DFT results

crystal, symmetry, functional, result
Zr2AuO, Cmcm, r²SCAN, interband part of Im ε(ω) at a photon energy of 3 eV 12; interband part of Im ε(ω) at a photon energy of 5 eV 7.0
Hf₂TaCo₂, "Immm, orthorhombic", r²SCAN, interband part of Im ε(ω) at a photon energy of 0.5 eV 69; interband part of Im ε(ω) at a photon energy of 0.75 eV 48; interband part of Im ε(ω) at a photon energy of 1 eV 45; interband part of Im ε(ω) at a photon energy of 1.25 eV 42; interband part of Im ε(ω) at a photon energy of 1.5 eV 33; interband part of Im ε(ω) at a photon energy of 2 eV 26
Mn₂FeAl, "P4mm, tetragonal", r²SCAN, interband part of Im ε(ω) at a photon energy of 0.5 eV 64; interband part of Im ε(ω) at a photon energy of 0.75 eV 43; interband part of Im ε(ω) at a photon energy of 1 eV 37; interband part of Im ε(ω) at a photon energy of 1.25 eV 30; interband part of Im ε(ω) at a photon energy of 1.5 eV 24; interband part of Im ε(ω) at a photon energy of 2 eV 21
YbNiGe₂, "Immm, orthorhombic", r²SCAN, interband part of Im ε(ω) at a photon energy of 0.5 eV 69; interband part of Im ε(ω) at a photon energy of 0.75 eV 55; interband part of Im ε(ω) at a photon energy of 1 eV 31; interband part of Im ε(ω) at a photon energy of 1.25 eV 27; interband part of Im ε(ω) at a photon energy of 1.5 eV 23; interband part of Im ε(ω) at a photon energy of 2 eV 17
WPd₆Au, "P4/mmm, tetragonal", r²SCAN, interband part of Im ε(ω) at a photon energy of 0.5 eV 59; interband part of Im ε(ω) at a photon energy of 0.75 eV 49; interband part of Im ε(ω) at a photon energy of 1 eV 50; interband part of Im ε(ω) at a photon energy of 1.25 eV 51; interband part of Im ε(ω) at a photon energy of 1.5 eV 62; interband part of Im ε(ω) at a photon energy of 2 eV 38
Sc2CO, R-3m, r²SCAN, interband part of Im ε(ω) at a photon energy of 3 eV 6.5; interband part of Im ε(ω) at a photon energy of 5 eV 7.2
HfCo₄Zn, "F-43m, cubic", r²SCAN, interband part of Im ε(ω) at a photon energy of 3 eV 16; interband part of Im ε(ω) at a photon energy of 5 eV 10
NiRhSe₄, "P2/m, monoclinic", r2SCAN+rVV10, interband part of Im ε(ω) at a photon energy of 3 eV 13; interband part of Im ε(ω) at a photon energy of 5 eV 4.5
MnPd5Ag2, I4/mmm, r²SCAN, interband part of Im ε(ω) at a photon energy of 3 eV 11; interband part of Im ε(ω) at a photon energy of 5 eV 4.7
Ca₂Mg₃Au₂Ga, "Cm, monoclinic", r²SCAN, interband part of Im ε(ω) at a photon energy of 3 eV 9.1; interband part of Im ε(ω) at a photon energy of 5 eV 3.1
Sc4RuIr2Sn, R-3m, r²SCAN, interband part of Im ε(ω) at a photon energy of 0.5 eV 51; interband part of Im ε(ω) at a photon energy of 0.75 eV 67; interband part of Im ε(ω) at a photon energy of 1 eV 59; interband part of Im ε(ω) at a photon energy of 1.25 eV 32; interband part of Im ε(ω) at a photon energy of 1.5 eV 20; interband part of Im ε(ω) at a photon energy of 2 eV 13
ThPb₃, "Pm-3m, cubic", r²SCAN, interband part of Im ε(ω) at a photon energy of 0.5 eV 86; interband part of Im ε(ω) at a photon energy of 0.75 eV 33; interband part of Im ε(ω) at a photon energy of 1 eV 17; interband part of Im ε(ω) at a photon energy of 1.25 eV 18; interband part of Im ε(ω) at a photon energy of 1.5 eV 21; interband part of Im ε(ω) at a photon energy of 2 eV 27
Mg₄Rh₂SnSi, "P-6m2, hexagonal", r²SCAN, interband part of Im ε(ω) at a photon energy of 3 eV 8.8; interband part of Im ε(ω) at a photon energy of 5 eV 7.5
Sr₂MgAg₂Zn, "Ibam, orthorhombic", r²SCAN, interband part of Im ε(ω) at a photon energy of 3 eV 3.1; interband part of Im ε(ω) at a photon energy of 5 eV 2.7
La₂TiPd₃Ge₄, "P-4m2, tetragonal", r²SCAN, interband part of Im ε(ω) at a photon energy of 0.5 eV 37; interband part of Im ε(ω) at a photon energy of 0.75 eV 31; interband part of Im ε(ω) at a photon energy of 1 eV 27; interband part of Im ε(ω) at a photon energy of 1.25 eV 27; interband part of Im ε(ω) at a photon energy of 1.5 eV 26; interband part of Im ε(ω) at a photon energy of 2 eV 18
LaNi₂Si₂N, "I4/mmm, tetragonal", r²SCAN, interband part of Im ε(ω) at a photon energy of 3 eV 9.5; interband part of Im ε(ω) at a photon energy of 5 eV 6.4
Mg₃Ag₈, "C2/m, monoclinic", r²SCAN, interband part of Im ε(ω) at a photon energy of 0.5 eV 68; interband part of Im ε(ω) at a photon energy of 0.75 eV 25; interband part of Im ε(ω) at a photon energy of 1 eV 10; interband part of Im ε(ω) at a photon energy of 1.25 eV 5.9; interband part of Im ε(ω) at a photon energy of 1.5 eV 3.7; interband part of Im ε(ω) at a photon energy of 2 eV 1.9
Tb₃Pd₇P₄, "C2/m, monoclinic", r²SCAN, interband part of Im ε(ω) at a photon energy of 0.5 eV 45; interband part of Im ε(ω) at a photon energy of 0.75 eV 29; interband part of Im ε(ω) at a photon energy of 1 eV 24; interband part of Im ε(ω) at a photon energy of 1.25 eV 22; interband part of Im ε(ω) at a photon energy of 1.5 eV 18; interband part of Im ε(ω) at a photon energy of 2 eV 14
Ba₃Zn₁₀In, "Immm, orthorhombic", r²SCAN, interband part of Im ε(ω) at a photon energy of 3 eV 9.5; interband part of Im ε(ω) at a photon energy of 5 eV 3.6
Mg₂Pd₃Pt₃, "Pmmm, orthorhombic", r²SCAN, interband part of Im ε(ω) at a photon energy of 0.5 eV 58; interband part of Im ε(ω) at a photon energy of 0.75 eV 44; interband part of Im ε(ω) at a photon energy of 1 eV 36; interband part of Im ε(ω) at a photon energy of 1.25 eV 28; interband part of Im ε(ω) at a photon energy of 1.5 eV 23; interband part of Im ε(ω) at a photon energy of 2 eV 18
LaAg₄Al₈, "I4/mmm, tetragonal", r²SCAN, interband part of Im ε(ω) at a photon energy of 3 eV 18; interband part of Im ε(ω) at a photon energy of 5 eV 4.7
Y₆Cu₂Ag, "Immm, orthorhombic", r²SCAN, interband part of Im ε(ω) at a photon energy of 3 eV 7.0; interband part of Im ε(ω) at a photon energy of 5 eV 4.6
CaIn2N2, R-3m, r²SCAN, interband part of Im ε(ω) at a photon energy of 3 eV 5.8; interband part of Im ε(ω) at a photon energy of 5 eV 11
CaPdAs₂, "Cmcm, orthorhombic", r²SCAN, interband part of Im ε(ω) at a photon energy of 3 eV 7.2; interband part of Im ε(ω) at a photon energy of 5 eV 7.6
MoPd₆Cu, "P4/mmm, tetragonal", r²SCAN, interband part of Im ε(ω) at a photon energy of 0.5 eV 62; interband part of Im ε(ω) at a photon energy of 0.75 eV 67; interband part of Im ε(ω) at a photon energy of 1 eV 71; interband part of Im ε(ω) at a photon energy of 1.25 eV 61; interband part of Im ε(ω) at a photon energy of 1.5 eV 61; interband part of Im ε(ω) at a photon energy of 2 eV 40
CaRh₂Ga₂, "P4/nmm, tetragonal", r²SCAN, interband part of Im ε(ω) at a photon energy of 0.5 eV 84; interband part of Im ε(ω) at a photon energy of 0.75 eV 59; interband part of Im ε(ω) at a photon energy of 1 eV 36; interband part of Im ε(ω) at a photon energy of 1.25 eV 30; interband part of Im ε(ω) at a photon energy of 1.5 eV 26; interband part of Im ε(ω) at a photon energy of 2 eV 17
HfTeS, C2/m, r2SCAN+rVV10, interband part of Im ε(ω) at a photon energy of 3 eV 5.7; interband part of Im ε(ω) at a photon energy of 5 eV 9.3
Pb₂CdPtO₆, "Cmmm, orthorhombic", r²SCAN, interband part of Im ε(ω) at a photon energy of 0.5 eV 4.6; interband part of Im ε(ω) at a photon energy of 0.75 eV 6.1; interband part of Im ε(ω) at a photon energy of 1 eV 5.0; interband part of Im ε(ω) at a photon energy of 1.25 eV 4.9; interband part of Im ε(ω) at a photon energy of 1.5 eV 4.2; interband part of Im ε(ω) at a photon energy of 2 eV 4.1
ThB2C, R-3m, r²SCAN, interband part of Im ε(ω) at a photon energy of 0.5 eV 12; interband part of Im ε(ω) at a photon energy of 0.75 eV 14; interband part of Im ε(ω) at a photon energy of 1 eV 14; interband part of Im ε(ω) at a photon energy of 1.25 eV 20; interband part of Im ε(ω) at a photon energy of 1.5 eV 16; interband part of Im ε(ω) at a photon energy of 2 eV 18
Pt₄GaAl, "Cmcm, orthorhombic", r²SCAN, interband part of Im ε(ω) at a photon energy of 0.5 eV 68; interband part of Im ε(ω) at a photon energy of 0.75 eV 51; interband part of Im ε(ω) at a photon energy of 1 eV 35; interband part of Im ε(ω) at a photon energy of 1.25 eV 34; interband part of Im ε(ω) at a photon energy of 1.5 eV 30; interband part of Im ε(ω) at a photon energy of 2 eV 24
Hf₂Rh₄Pt₂B, "I4/mmm, tetragonal", r²SCAN, interband part of Im ε(ω) at a photon energy of 0.5 eV 29; interband part of Im ε(ω) at a photon energy of 0.75 eV 23; interband part of Im ε(ω) at a photon energy of 1 eV 18; interband part of Im ε(ω) at a photon energy of 1.25 eV 18; interband part of Im ε(ω) at a photon energy of 1.5 eV 29; interband part of Im ε(ω) at a photon energy of 2 eV 21
SrMn₂O₆, "P-31m, trigonal", r2SCAN+U, interband part of Im ε(ω) at a photon energy of 0.5 eV 18; interband part of Im ε(ω) at a photon energy of 0.75 eV 6.7; interband part of Im ε(ω) at a photon energy of 1 eV 4.1; interband part of Im ε(ω) at a photon energy of 1.25 eV 3.8; interband part of Im ε(ω) at a photon energy of 1.5 eV 3.7; interband part of Im ε(ω) at a photon energy of 2 eV 0.99